Calculated properties

According to r²SCAN, orthorhombic Li2C2 [Immm, orthorhombic] has a strongest infrared line of 366 cm-1, a strongest infrared line's intensity of 416 km/mol, a total infrared intensity of 1184 km/mol and a highest polar longitudinal frequency of 542 cm-1.